DFT results

V_Si near the interface of Al2O3 on the 4H polytype of SiC, (0001) face (interface 2: Al2O3 on C-face 4H-SiC(000-1), depth in SiC: 1.4 Å, nearest neighbors of site: 4 C) was studied in HISS (remark: one site in one model; shallow levels aren't counted; the defect moves or rebonds away from this site; includes a wider rearrangement of the stack), where its lowest-formation-energy charge state with the Fermi level at the valence band edge of 4H-SiC equals 2 e and its lowest-formation-energy charge state at the 4H-SiC conduction band minimum equals 0.00 e.
Within r2SCAN, interstitial H near the interface of nitrided SiO2 on the polar faces of 4H-SiC (4.7 Å into the 4H-SiC from interface 2, the C face, (000-1), of 4H-SiC against nitrided SiO2, bonded to 1 C at charge +1, bonded to 4 Si at charge -1) (remark: one site in one model; shallow levels aren't counted; its depth differs with its charge) is found to have a lowest-formation-energy charge state with the Fermi level at the valence band edge of 4H-SiC of 1 e and a lowest-formation-energy charge state at the 4H-SiC conduction band minimum of -1 e.